Simulation summary

Compound & Case & Method & Remark & Result \\
\hline
melt-quenched amorphous C65B28H7 (mass density 1.862 g cm⁻³) & - & r²SCAN+rVV10 & a learned potential made the glass & minimum thermal conductivity at 300 K (Cahill-Pohl model) 1.7 W m⁻¹ K⁻¹; high-temperature limit of the Cahill-Pohl minimum thermal conductivity 2.7 W m⁻¹ K⁻¹; longitudinal speed of sound 10.4 km s⁻¹; transverse speed of sound 6.05 km s⁻¹ \\
melt-quenched amorphous Hf18.18Si18.18N18.18O45.45 (at.%) & Cl in an interstitial position (Cl_{i}), site-to-site average & HSE06 & this method failed its lab check in oxides; a learned potential made the glass & effective correlation energy U_eff at q = 0 -0.36 eV \\